Simulation summary

r2SCAN+rVV10 predicts that tetragonal InFeCu2Te4 in No. 82 has a mean Bader basin volume (Cu) of 16.8 Å³, a mean Bader basin volume (Fe) of 16.0 Å³, a mean Bader basin volume (In) of 24.0 Å³ and a mean Bader basin volume (Te) of 37.4 Å³.
r2SCAN+U gives cubic NpNaCs2F6 in No. 225 a mean Bader basin volume (Cs) of 34.2 Å³, a mean Bader basin volume (Na) of 8.1 Å³, a mean Bader basin volume (Np) of 18.8 Å³ and a mean Bader basin volume (F) of 16.8 Å³.